With r2SCAN, we obtain for a near-interface O vacancy with incorporated H in the SiO₂/Si(001) stack (distance from interface 1 into the amorphous SiO₂: 5.3 Å) (remark: one site in one model; not checked against measurements) a H binding energy (positive if bound) relative to interstitial H 2.3 Å into amorphous SiO₂, Fermi level at the VBM of Si of 0.65 eV and a H dissociation energy to an interstitial site 2.3 Å into a-SiO₂, E_F at the silicon midgap (positive if bound) of 0.51 eV.